We ran PBEsol on the (010) face of germanium(IV) oxide (space group Pna21, no. 33) (10.8 Å film) and found that its electron affinity χ is 5.72 eV.
We ran HSE12s on the (11-20) surface of In2Al2NP3 (space group P3m1) (9.6 Å film) and found that its electron affinity χ is 4.15 eV.
We ran HSE06 on the (010) face of zinc metasilicate (space group Pnc2, no. 30) (3.6 Å film) and found that its electron affinity χ is 3.15 eV.
When the (11-20) surface of CsTlTe (space group P3m1) (14.9 Å film) is calculated with HISS+SOC, the electron affinity χ is 1.90 eV.
We ran r2SCAN on the (010) face of As4CaIn2Sr2 (space group C2/m, no. 12) (8.5 Å film) and found that its electron affinity χ is 3.56 eV.
We ran LDA on the (010) surface of In2AlAs2Sb (space group Cm) (6.5 Å film) and found that its electron affinity χ is 4.72 eV.
When the (11-20) face of BiK2Rb (space group P-6m2, no. 187) (6.2 Å film) is calculated with r2SCAN+D4, the electron affinity χ is 1.77 eV.
We ran v2-sregTM on the (110) surface of AgAlTe2 (space group Pmn21) (7.9 Å film) and found that its electron affinity χ is 3.97 eV.
We ran PBEsol on the (11-20) face of AsAuCa (space group P63mc, no. 186) (6.6 Å film) and found that its electron affinity χ is 3.43 eV.
We ran r2SCAN+D3(BJ) on the (110) face of GeO4Ti (space group C2/m, no. 12) (3.5 Å film) and found that its electron affinity χ is 4.76 eV.
When the (100) face of AlBP2 (space group Pmn21, no. 31) (15.5 Å film) is calculated with LDA, the electron affinity χ is 4.15 eV.
We ran HSE06@PBE on the (11-20) face of hexagonal lanthanum oxysulphide (4.0 Å film) and found that its electron affinity χ is 1.36 eV.